According to r²SCAN+rVV10, the band of the symmetric Si-C stretch of CH3 bonded to Si (mixed with the motion of the slab's own bonds; 4 modes per cell) on α-cristobalite SiO2(101) with 2.4 trimethylsilyl-capped oxygen atoms and 2.4 OH groups per nm² (1.6 nm² cell) (remark: one of several forms of this termination; less sure, as it couples to atoms that were held) has a band composition (share of the assigned motion) of 59 %.

According to r²SCAN+rVV10, the band of the wag of AsH2 bonded to Si (one mode per cell) at the reacting site after the step AsH3(g) → AsH2* + H* (at two bonded surface atoms (bare Si and bare Si)) on otherwise H-terminated Si(110) (1.3 nm² cell) (remark: the product may have lower forms) has a band composition (share of the assigned motion) of 78 %.